Calculated properties

[vdW-DF-C09] Nb2CAs MAX phase, neutral Vac_As, 32-atom cell: average DOS within approximately ±0.4 eV of the Fermi level = 0.398 states/eV per atom
[WC] Pb2 Pd1 (I4/mcm): average DOS within approximately ±0.4 eV of the Fermi level = 0.485 states/eV per atom
[WC] C1 Hf1 Mo1 (P3m1), neutral Vac_Hf, 27-atom cell (remark: doubtful: the average over energy may be far from the value at the Fermi level itself, and can even change the other way): average DOS within approximately ±0.4 eV of the Fermi level = 0.623 states/eV per atom
[SCAN] Ni1 Si4 Ti1 (R-3m): average DOS within approximately ±0.4 eV of the Fermi level = 0.317 states/eV per atom
[PBEsol] ordered W0.375Mo0.625 (Pmmm), neutral Vac_Mo (site 2 of 4), 32-atom cell: average DOS within approximately ±0.4 eV of the Fermi level = 0.581 states/eV per atom
[PBEsol] Al7 Si1 (P4/mmm), neutral Vac_Al (site 1 of 3), 32-atom cell: average DOS within approximately ±0.4 eV of the Fermi level = 0.398 states/eV per atom
[LDA] NbWTe4 (P-6m2), neutral Nb-on-Te antisite (next to 3 Nb), 24-atom cell: average DOS within approximately ±0.4 eV of the Fermi level = 0.326 states/eV per atom
[PBE] Zr2TiN3 (I4/mmm): average DOS within approximately ±0.4 eV of the Fermi level = 0.396 states/eV per atom
[PBEsol] Ni1 Si2 Ti1 (P4/mmm), Fe_Ni, 1 in 8: average DOS within approximately ±0.4 eV of the Fermi level = 0.547 states/eV per atom, spin polarisation near the Fermi level = -0.98 %, total spin magnetic moment of the cell = 0.994 Bohr magnetons, maximum atom-resolved spin moment = 1.004 Bohr magnetons
[PBE] Mo1 O9 Re1 W1 (P2/m): average DOS within approximately ±0.4 eV of the Fermi level = 0.136 states/eV per atom
[r2SCAN] monoclinic Bi2Pd, Sn_Bi (3-fold site), 12.5% Sn: average DOS within approximately ±0.4 eV of the Fermi level = 0.419 states/eV per atom
[revTPSS] ordered Sn0.5Ge0.125Si0.375 (Pm): average DOS within approximately ±0.4 eV of the Fermi level = 0.116 states/eV per atom
[PBE] CoCuAl2 (P4/mmm), neutral Cu-on-Al antisite, 32-atom cell: average DOS within approximately ±0.4 eV of the Fermi level = 0.419 states/eV per atom, spin polarisation near the Fermi level = 2.15 %, total spin magnetic moment of the cell = 3.611 Bohr magnetons, maximum atom-resolved spin moment = 0.507 Bohr magnetons
[PBE] AgFeGa4Se8 (P1), Bi substituting for Se (site 2 of 4), 1 in 16: average DOS within approximately ±0.4 eV of the Fermi level = 0.317 states/eV per atom, spin polarisation near the Fermi level = -28.64 %, total spin magnetic moment of the cell = 8.628 Bohr magnetons, maximum atom-resolved spin moment = 3.250 Bohr magnetons
[PBE] hcp Mg (P63/mmc) (remark: doubtful): average DOS within approximately ±0.4 eV of the Fermi level = 0.360 states/eV per atom
[PBEsol] Mo2C (Pbcn), B substituting for C, 25% B: average DOS within approximately ±0.4 eV of the Fermi level = 0.540 states/eV per atom
[RPBE] A15 Ta3Au (Pm-3n) (remark: doubtful): average DOS within approximately ±0.4 eV of the Fermi level = 1.090 states/eV per atom
[PBE] Al6 Nb1 Ti1 (Cmmm), vanadium-for-niobium substitution, 1 in 4: average DOS within approximately ±0.4 eV of the Fermi level = 0.343 states/eV per atom
[PBEsol] C1 Hf2 Si1 (Pmn2_1), Sb_Si, 1 in 8: average DOS within approximately ±0.4 eV of the Fermi level = 0.467 states/eV per atom
[PBEsol] iron chromite (FeCr2O4) (Fd-3m) (remark: doubtful): average DOS within approximately ±0.4 eV of the Fermi level = 0.451 states/eV per atom, spin polarisation near the Fermi level = 85.71 %
[GFN1-xTB (tight binding)] Nb1 S4 W1 (Pmma), neutral W_Nb, 24-atom cell: average DOS within approximately ±0.4 eV of the Fermi level = 0.482 states/eV per atom
[PBE] InCoO3 (P63/mmc), Mg substituting for Co, 1 in 6: average DOS within approximately ±0.4 eV of the Fermi level = 0.556 states/eV per atom, spin polarisation near the Fermi level = -63.92 %, maximum atom-resolved spin moment = 1.483 Bohr magnetons
[PBEsol] L12 PtAu3 (Pm-3m), neutral Au vacancy, 32-atom cell: average DOS within approximately ±0.4 eV of the Fermi level = 0.486 states/eV per atom
[optB86b-vdW] NiAs-type nickel(II) telluride (P6_3/mmc), under +0.5% of biaxial strain in the (0001) plane: average DOS within approximately ±0.4 eV of the Fermi level = 0.616 states/eV per atom